Calculated properties

Ba2TiSnO6 (space group P4/mmm) by HSEsol -> calculated lowest direct bandgap 3.446 eV